{"compound": "Bi4KRb3Sr4", "space_group": "I4mm", "system": "biaxially strained by +2.4% in the (001) plane", "method": "HSE06", "atomic volume [Å^3/atom]": 49.0}